| formula | symmetry | case | functional | computed widest gap near the Fermi level [eV] | computed gap between filled and empty levels [eV] |
|---|---|---|---|---|---|
| Y3Sc5N8 | P2/m | neutral Sc-on-Y antisite (site 3 of 3), 32-atom cell | HSE06 | 0.948 | 0.948 |